DD-r2SCAN + one-dimensional multiphonon theory with HSE06 coupling predicts that Al on C's site in 4H-SiC (P63mc) (on the hexagonal site of C, net spin 2 μB at charge +1 and 1 μB at charge 0) (remark: the same atoms are lower as another defect; the spin is unsure; from an extrapolated curve; other routes probably dominate; such values missed their lab check badly, and real capture can be far faster) has an electron capture cross-section σn at room temperature via direct multiphonon emission, defect charge q = +1 before capture of 1e-24 cm² and a direct non-radiative multiphonon capture cross-section for holes at room temperature, defect initially in charge state 0 of 1.7e-19 cm².